With PBEsol, we obtain for the (10-10) face of BaSr2Ag6 (P6/mmm) (slab thickness = 7.1 Å) a density of states N(E) averaged over approximately EF ± 0.2 eV of 0.360 states/eV per atom.
With HSE12s, we obtain for MgAg2SnTe2Se2 (Fmm2) (remark: doubtful: it includes the strain energy of another functional's geometry) an excess enthalpy over a mechanical mixture of I-42m MgAg2SnTe4 and I-42m MgAg2SnSe4 of 14.25 meV/atom.
Calculations on the (010) surface of MnNi5 (Cmmm) (10.5 Å film) with LDA yield a magnetic moment of 0.83 μB/atom.
Calculations on the (010) face of ordered MgS0.5Se0.5 (Pmmn) (slab thickness = 5.3 Å) with PBEsol yield an ionization energy of 5.32 eV.
Calculations on the (10-10) surface of Ti5Ta (P-62m) (8.7 Å film) with HSE06 (remark: doubtful: it includes the strain energy of another functional's geometry) yield a surface energy of 2.19 J/m².
Calculations on Mg8LaZn4 (I4/mmm) with r²SCAN (remark: doubtful) yield a density of states N(E) averaged over approximately EF ± 0.4 eV of 0.326 states/eV per atom.
Calculations on Tl2CSe3 (C2/c) with r²SCAN yield a density ρ of 6.471 g cm⁻³, an average nearest-neighbor distance of 2.309 Å, a lattice parameter along the a axis of 11.32 Å, a unit-cell edge length b of 6.927 Å, a c lattice constant of 9.679 Å and a conventional unit cell angle β of 117.2 degrees.
Calculations on V(P)^{0} in Ga3N2P (I-4m2) (30 atoms per supercell, pure elements as reference) with PET-MAD-S 1.6 (machine-learned potential) yield an E_form of 0.28 eV.
With r2SCAN+SOC, we obtain for the (11-20) face of Ti4C2SbP (P-6m2) (slab thickness = 7.9 Å) (remark: doubtful: it includes the strain energy of another functional's geometry) a surface energy of 1.96 J/m².
Calculations on Zr4InC2S (P-6m2) with r2SCAN+D3(BJ) yield a density of states N(E) averaged over approximately EF ± 0.2 eV of 0.226 states/eV per atom.
Calculations on Te(Ga) in wurtzite GaN (P63mc) (1/18 substitution) with PET-OMat-S (machine-learned potential) yield a substitution energy E_sub of 5.77 eV.
Calculations on V(Al)^{0} (next to 8 Al and 2 Rh) in LaRhAl11 (P-1) (26 atoms per supercell, pure elements as reference) with vdW-DF-cx (remark: doubtful: it includes the strain energy of another functional's geometry) yield an E_form of 0.34 eV.
With MACE-MPA-0 (machine-learned potential), we obtain for Co(Ga) (6-fold site) in a sheet of Ga2S3 (1/16 substitution) a substitution energy E_sub of 1.04 eV.
Calculations on Au(Mg) in BaMgF4 (Cmcm) (1/4 substitution) with r²SCAN yield a cell spin magnetic moment of 1 Bohr magnetons and a maximum spin magnetic moment on a single atom of 0.627 Bohr magnetons.
Calculations on the (110) face of Co3PdNi2 (P4/mmm) (slab thickness = 3.5 Å) with r²SCAN yield an E_vac − EF of 4.75 eV.
Calculations on the (110) face of Fe8Ir (I4/mmm) (slab thickness = 12.1 Å) with PBEsol yield a density of states N(E) averaged over approximately EF ± 0.2 eV of 1.039 states/eV per atom, a spin polarization near the Fermi level of 7.04 % and a maximum spin magnetic moment on a single atom of 2.793 Bohr magnetons.
Experiment gives Bi (R-3m) a density of 9.78 g/cm³. Calculations on Bi (P63/mmc) with r²SCAN yield a lattice parameter along the a axis of 5.406 Å, a c lattice constant of 7.114 Å, a density ρ of 7.711 g cm⁻³, an average nearest-neighbor distance of 3.034 Å and a shortest interatomic distance d_min of 3.034 Å.
Calculations on W2Si3Ge (Amm2) with PBEsol yield a density of states N(E) averaged over approximately EF ± 0.2 eV of 0.115 states/eV per atom.
Calculations on Bi(Si) in Ba3SiO5 (P-43m) (1/4 substitution) with PBEsol yield a substitution energy E_sub of 7.68 eV.
Calculations on the (11-20) surface of NaBC (P63/mmc) (5.6 Å film) with HISS (remark: doubtful: it includes the strain energy of another functional's geometry) yield a surface energy of 1.54 J/m².
With HSE06, we obtain for the (110) face of MgSc3Zn (Cmcm) (slab thickness = 9.1 Å) a theoretical Eg of 0.00 eV.
With PBEsol+D3, we obtain for a sheet of AsSeCl (C2/m) (3 layers) an ionization energy of 5.70 eV.
Calculations on Pt5In (C2/m) with r2SCAN+SOC yield a density of states N(E) averaged over approximately EF ± 0.2 eV of 0.812 states/eV per atom.
With r²SCAN, we obtain for the (001) face of LaTaO4 (I41/a) (slab thickness = 11.5 Å) an ionization energy of 7.12 eV.
Calculations on the (11-20) surface of Y2TeSe (P63/mmc) (8.2 Å film) with PBEsol yield a surface energy of 0.98 J/m².
With TM, we obtain for P(S) (site 2 of 5) in a sheet of ZrSn4S10 (1/20 substitution) (remark: doubtful) an electron affinity (EA) of 5.94 eV.
With r²SCAN, we obtain for Ag(Au) (next to 2 Au and 10 Cu) in Au3Cu13 (Amm2) (1/6 substitution) a lattice parameter along the a axis of 7.272 Å, a unit-cell edge length b of 7.428 Å, a c lattice constant of 7.504 Å, a mean distance between the dopant and its 12 nearest neighbours of 2.655 Å and a change in cell volume per atom of -0.167 %.
Calculations on SrIr2B2 (Fddd) with r²SCAN yield a density of states N(E) averaged over approximately EF ± 0.4 eV of 0.173 states/eV per atom.
With PET-MAD-S 1.6 (machine-learned potential), we obtain for ZrCuSn (P-6m2) a c44 of 69.17 GPa, a ν (Hill average) of 0.282, a longitudinal wave velocity of the polycrystalline aggregate of 4.745 km s⁻¹, a transverse wave speed cT in a polycrystalline solid of 2.615 km s⁻¹ and a θD^el of 326.0 K.
With SOGGA11, we obtain for In(Ta)^{0} in Ta3In (Pm-3n) (32-atom simulation cell, Ta-rich chemical potentials) (remark: doubtful: it includes the strain energy of another functional's geometry) an E_form of -0.28 eV.
Calculations on Hf3C2 (R-3m) with HISS yield a density of states N(E) averaged over approximately EF ± 0.2 eV of 0.412 states/eV per atom.
Calculations on an ultrathin sheet of ordered MgBr0.5I1.5 (Pm) (thickness of 3 layers) with TASK yield an electron affinity (EA) of 1.05 eV.